Simulation summary

Rb3Ce2AcTe6 (C2/m); r2SCAN+rVV10; nearest neighbours (Ce–Te): 3.23 Å; nearest neighbours (Ac–Te): 3.32 Å; nearest neighbours (Rb–Te): 3.61 Å